DFT results

bare W(110) surface, reaction HfCp(NMe2)3 → C11H22HfN3* + H* (by C-H scission; HfCp(NMe2)3 = (cyclopentadienyl)tris(dimethylamido)hafnium) at a full inhibitor layer of ethanol (bound by EtOH → C2H5O* + ½ H2; 6.7 per nm²), less one molecule per cell,, 1.48 nm² cell / r2SCAN+rVV10 (remark: the inhibitors move aside, over an unknown barrier; the reference layer relaxed to a lower form) / r‡(C–H) for the reacting atoms 1.76 Å / r‡(H–W) for the reacting atoms 1.86 Å / r‡(C–W) for the reacting atoms 2.78 Å
bare Ru(0001) surface, reaction Ru(tmm)(CO)3 → C7H5O3Ru* + H* (by C-H scission; Ru(tmm)(CO)3 = tricarbonyl(trimethylenemethane)ruthenium) at a full inhibitor layer of butylphosphonic acid (bound by BuPO3H2 → PC4H10O3* + ½ H2; 5.7 per nm²), less one molecule per cell,, 1.57 nm² cell / r2SCAN+rVV10 (remark: the reference layer relaxed to a lower form) / r‡(C–H) for the reacting atoms 1.58 Å / r‡(H–Ru) for the reacting atoms 1.62 Å / r‡(C–Ru) for the reacting atoms 2.07 Å
bare Cu(111) surface, reaction CoCp2 → C10H9Co* + H* (by C-H scission; CoCp2 = bis(cyclopentadienyl)cobalt) at a full inhibitor layer of acetylacetone (enol) (bound by Hacac → C5H7O2* + ½ H2; 2.7 per nm²), 1.48 nm² cell / r2SCAN+rVV10 (remark: the inhibitors move aside, over an unknown barrier) / r‡(C–H) for the reacting atoms 1.63 Å / r‡(H–Cu) for the reacting atoms 1.57 Å / r‡(C–Cu) for the reacting atoms 2.40 Å
bare Mo(110) surface, reaction MoO2(acac)2 → C10H13MoO6* + H* (by C-H scission; MoO2(acac)2 = bis(acetylacetonato)dioxomolybdenum) at a full inhibitor layer of acetic acid (bound by AcOH → C2H3O* + O* + ½ H2; 3.9 per nm²), less one molecule per cell,, 1.54 nm² cell / r2SCAN+rVV10 / r‡(C–H) for the reacting atoms 1.72 Å / r‡(H–Mo) for the reacting atoms 2.04 Å / r‡(C–Mo) for the reacting atoms 3.43 Å
bare Pt(111), reaction Hf(NMe2)4 → C8H23HfN4* + H* (by C-H scission; Hf(NMe2)4 = tetrakis(dimethylamido)hafnium) at a full inhibitor layer of 3-hexyne (bound by hexyne → C6H9* + ½ H2; 3.0 per nm²), 1.67 nm² cell / r2SCAN+rVV10 / r‡(C–H) for the reacting atoms 1.81 Å / r‡(H–Pt) for the reacting atoms 2.98 Å / r‡(C–Pt) for the reacting atoms 3.43 Å
bare Co(0001) surface, reaction Ru(tmm)(CO)3 → C7H5O3Ru* + H* (by C-H scission; Ru(tmm)(CO)3 = tricarbonyl(trimethylenemethane)ruthenium) at a full inhibitor layer of butanethiol (bound by BuSH → C4H9S* + ½ H2; 6.1 per nm²), less one molecule per cell,, 1.47 nm² cell / r2SCAN+rVV10 / r‡(C–H) for the reacting atoms 1.63 Å / r‡(H–Co) for the reacting atoms 1.55 Å / r‡(C–Co) for the reacting atoms 1.89 Å